Calculated properties

Within r2SCAN+rVV10, a (010) slab of monoclinic Ag₃Sn₂Te₄ in C2/c is found to have a workfunction of 4.8 eV. Within RPBE, a (001) slab of tetragonal HgSnAs₂ in I-42d is found to have a surface energy σ of 0.3 J m⁻². Within HSE06+D3, monoclinic Bi₄Te₅S in Cm is found to have a cell volume per atom of 31 Å³/atom. orthorhombic RbPt₅Ge₃ in Cmcm was studied in DFT (r2SCAN), where its magnetic moment equals 0.0 μB per atom. Fe15NiP64 in C2 was studied in DFT (r2SCAN), where its highest magnetic moment on any atom equals 0.79 μ_B, its J_s equals 0.00 T and its energy gain of the FM state over the most stable alternative spin configuration equals -5 meV per magnetic atom. Within DFT (r2SCAN), cubic InGa₇N₈ in F-43m is found to have an elastic shear modulus of 100 GPa and a modulus of elasticity of 255 GPa. Within G0W0 with spin-orbit coupling, Pb2O3 in P21/c is found to have a calculated band gap of 2.2 eV. 3R delafossite YCuO₂ was studied in DFT (r2SCAN), where its energy to create one oxygen vacancy on a crystal facet equals 5.19 eV. rhombohedral AuAl₃₁O₄₈ in R3 was studied in hybrid DFT (HSE06), where its calculated band gap equals 2.5 eV. stibioclaudetite (SbAsO3) in P21/c was studied in HSE06+D3, where its magnetic moment equals 0.0 μB per atom. monoclinic P₄S₅ (tetraphosphorus pentasulfide) in P2₁/m was studied in r2SCAN+rVV10 (remark: no self-trapped carrier was found), where its STH binding energy equals 0.00 eV. Within hybrid DFT (HSE06), ZnRhB4C16N16 in C2/m is found to have a calculated band gap of 3.5 eV. triclinic MgZn₁₅Ta₈N₂₄ in P1 was studied in r2SCANh, where its magnetic moment equals 0.0 μB per atom. The (100) surface of MgZn3O4 in Pmn21 was studied in DFT (r2SCAN), where its surface energy σ equals 1.3 J m⁻². orthorhombic LaCu₂Al₅ in Immm was studied in DFT (r2SCAN), where its cell volume per atom equals 18 Å³/atom. A (100) slab of monoclinic LaPt₂Ge₂ in P2₁/c was studied in DFT (r2SCAN), where its surface energy σ equals 1.3 J m⁻². The (310) surface of Cu8As in I4/mmm was studied in DFT (r2SCAN), where its workfunction equals 4.6 eV. Within r2SCAN+rVV10, an interstitial O atom (Oᵢ) in orthorhombic Sc₄Bi₃Te in Cmmm (remark: sensitive to the k-mesh) is found to have a binding energy for single-O insertion of 3.77 eV. A neutral Pt monovacancy (V_Pt) in orthorhombic La₂NiPt in Amm2 (Pt-rich conditions) was studied in DFT (r2SCAN), where its formation energy equals 2.7 eV. monoclinic HoTaO₄ (holmium orthotantalate) in P2/c was studied in derived from a search for surface states (r2SCAN) (remark: 4f levels left out), where its bulk bandgap retention at the surface with a semilocal functional equals 100 %. tetragonal ZrGeO₄ (zirconium orthogermanate) in I4₁/a (start: r²SCAN) was studied in GW (G0W0 from r2SCAN), where its calculated band gap equals 6.4 eV. Within hybrid DFT (HSE06), tetragonal ZnIn₂SnP₄ in I-42m is found to have a N_v*K* for holes (HSE06) of 1.5, a smallest principal hole effective mass (HSE06) of 0.52 m0, a m_h* in the heaviest direction (HSE06) of 0.57 m0, a HSE06 minimum direct VB1–VB2 splitting near the VBM of 0.02 eV, an assured p-type complexity factor at the HSE06 level of 1.5 and an assured HSE06 hole DOS effective mass of 0.70 m0. orthorhombic La₂ZnO₄ in Pnma was studied in r2SCANh, where its magnetic moment equals 0.0 μB per atom. monoclinic SrYBiSe₄ in P2/m was studied in r2SCAN+rVV10, where its crystallographic density D_x equals 5.50 g/cm^3 and its atomisation energy per atom equals 4.41 eV atom⁻¹.